DFT results

We ran HSE06 on r²SCAN geometries on an O atom (bonded to 1 Ga and 3 Zn at 1.89 to 2.14 Å) in Ga-Zn-O in the amorphous phase (Ga:Zn at. ratio 2:1) (sample 4, generated by quenching, no defect introduced) (remark: such values missed their lab check; a learned potential made the glass) and found that its ¹⁷O QCC (C_Q) is 2.90 MHz.